We ran HSE06 on r²SCAN geometries on an O atom (bonded to 2 Ga and 1 Zn; to 1 In, 2 Ga and 1 Zn without the defect; 1.71 Å from the defect) at an O vacancy holding two H (charge +2; as one H on metal and a hydroxyl; the missing O was bonded to 1 Ga and 3 Zn; nearest metals Ga at 1.7 Å, Zn at 2.1 Å, Zn at 2.2 Å, Zn at 2.7 Å and Ga at 3.0 Å) in amorphous In-Ga-Zn oxide (In:Ga:Zn = 1:3:2) (remark: such values missed their lab check; a learned potential made the glass; includes a lasting rearrangement of the glass) and found that its quadrupole coupling C_Q of ¹⁷O is 3.38 MHz.